First-principles data

MACE-MPA-0 (machine-learned potential) predicts that silicon substituting for carbon (Si_C) (7-fold site) in tetragonal Ce2Ni5C3 (P4/mbm) (1 in 12) has a substitution energy of 1.0 eV.

DFT-LDA predicts that indium substituting for germanium (In_Ge) in tetragonal Ti2Ge (I4/mcm) (1 in 8) (remark: doubtful: it includes the strain energy of another functional's geometry) has a substitution energy of 2.3 eV.

BEEF-vdW predicts that cobalt substituting for tellurium (Co_Te) (site 3 of 3) in monoclinic As2Te3 (1 in 18) (remark: doubtful) has a substitution energy of 1.8 eV.

MS0 predicts that sulfur substituting for selenium (S_Se) in hexagonal Hf4SnC2Se (P-6m2) (1 in 4) (remark: doubtful: it includes the strain energy of another functional's geometry) has a substitution energy of -0.7 eV.

GGA-PBEsol predicts that scandium substituting for hafnium (Sc_Hf) in tetragonal HfTiCu3 (P4/nmm) (1 in 8) has a substitution energy of -0.3 eV.

optB88-vdW predicts that titanium substituting for antimony (Ti_Sb) in rhombohedral SnSb2Te4 (R-3m) (1 in 8) (remark: doubtful: it includes the strain energy of another functional's geometry) has a substitution energy of -1.0 eV.

r2SCAN meta-GGA gives mercury substituting for indium (Hg_In) (site 1 of 4) in rhombohedral In4Al3PAs6 (R3m) (1 in 12) a substitution energy of 1.6 eV.

GGA-PBEsol gives chromium substituting for gold (Cr_Au) in A15 Ta3Au (1 in 8) a substitution energy of -0.2 eV.

GGA-PBEsol gives selenium substituting for silicon (Se_Si) in alpha-quartz SiO2 (P3_221) (1 in 9) a substitution energy of 7.7 eV.

r2SCAN+D3(BJ)-ATM gives selenium substituting for sulfur (Se_S) (next to 1 As and 3 Bi) in orthorhombic Bi3AsS6 (Cmc2_1) (1 in 24) a substitution energy of 0.1 eV.

vdW-DF2 predicts that tin substituting for gallium (Sn_Ga) (site 3 of 3) in rhombohedral Ga7P6As (R3) (1 in 14) (remark: doubtful: it includes the strain energy of another functional's geometry) has a substitution energy of 2.1 eV.

DFT-LDA predicts that gallium substituting for tin (Ga_Sn) (next to 6 Nb and 6 Sn) in hexagonal TiNbCSn (P-6m2) (1 in 8) (remark: doubtful: it includes the strain energy of another functional's geometry) has a substitution energy of -0.5 eV.

HSE06 hybrid DFT predicts that calcium substituting for niobium (Ca_Nb) (site 2 of 2) in hexagonal NbSe2 (P6_3/mmc) (1 in 12) (remark: doubtful: it includes the strain energy of another functional's geometry) has a substitution energy of 1.0 eV.

PET-OMAD-S (machine-learned potential) predicts that phosphorus substituting for arsenic (P_As) (site 2 of 3) in rhombohedral Ga3AlAs3Sb (R3m) (1 in 12) has a substitution energy of -0.1 eV.

PET-OMAD-S (machine-learned potential) predicts that arsenic substituting for tin (As_Sn) (site 1 of 4) in monoclinic Sn2Si3 (Cm) (1 in 12) has a substitution energy of 0.3 eV.

r2SCAN+D3(BJ)-ATM predicts that titanium substituting for tantalum (Ti_Ta) in cubic K4Ta3BiO12 (Im-3m) (1 in 6) has a substitution energy of 2.6 eV.